Calculated properties

Within r²SCAN on r²SCAN+rVV10 geometries, reacted acetylacetone (enol) (split into C5H7O2 (on Sn) and H (on O)) on bare r-SnO2(110) (rutile phase) (coverage 0.78 per nm²) (remark: other products may be lower) is found to have a ΔE_vac (adsorbate-covered minus adsorbate-free surface) of -1.16 eV. Within RPBE//r²SCAN+rVV10, the reaction H2 → H* + H* (dissociative adsorption) on bare β-Ga2O3(010) (1.37 nm² cell) (remark: r2SCAN+rVV10 missed its lab check on barriers; a product with both H on O may be much lower) is found to have a backward reaction barrier of 0.81 eV. Within binary-encounter-Bethe (BEB) theory on G0W0 levels//ωB97X-D3(BJ), gaseous InMe2Et (name: ethyldimethylindium) (remark: not checked against measurements) is found to have an electron energy at which the ionization cross section peaks of 72 eV. Within DFT-r2SCAN, (La, Mo) co-doped monoclinic HfO2 (P21/c) with 12.5% La and 6.25% Mo on the cation sites (stress-free, one quasi-random Hf26La4Mo2O64 cell) (remark: not checked against measurements; the monoclinic phase is strongly distorted) is found to have a mean high-frequency relative permittivity of 4.68.